## YZrN2(110) surface (space group P4/mmm), d_slab = 9.4 Å
HSE06 results
electronic density of states near the Fermi level (within about 0.2 eV): 0.150 states/eV per atom

## PdNi6(11-20) surface (space group R-3m), d_slab = 5.0 Å
LDA results
electronic density of states near the Fermi level (within about 0.2 eV): 2.037 states/eV per atom
spin polarization ratio near the Fermi energy: -84.19 %
largest atomic spin magnetic moment: 0.818 μ_B